Simulation summary

[r2SCAN+rVV10//rev-vdW-DF2] bond scission in adsorbed SiCl2N(CH3)2 yielding SiClN(CH3)2* + Cl* on the Ni/Si termination of NiSi(010) (Miller indices for b < a < c) (remark: the same calculation in rev-vdW-DF2 missed its lab check; the barrier may be too low, as DFT didn't follow the whole path): energy barrier for the surface reaction from the adsorbed initial state = 0.26 eV